formula, symmetry, theory, mean atomic volume [Å³ per atom]
cubic CsGaH4, F-43m, PBEsol+D3(BJ), 17.8